Calculations on the recoil ejection of O from the surface of initially adsorbate-free Al(100) slab with O added at an areal density of 3.1 nm⁻² (PKA: outermost O with 3 O–Al bonds to the surface, direction: outward normal, cell: 1.27 nm², temperature: 0 K) with r2SCAN molecular dynamics (remark: not checked against measurements) yield an estimated final outward KE of ejected O following a recoil of 10.07 eV of 0.34 eV, an estimated final outward KE of ejected O following a recoil of 10.51 eV of 1.18 eV and an estimated final outward KE of ejected O following a recoil of 11.45 eV of 2.46 eV.